{"compound": "MoRuGe₂", "space_group": "#4", "method": "r²SCAN", "mean interatomic distance between ruthenium and its 13 nearest neighbouring atoms [Å]": 2.810, "mean interatomic distance between molybdenum and its 13 nearest neighbouring atoms [Å]": 2.811}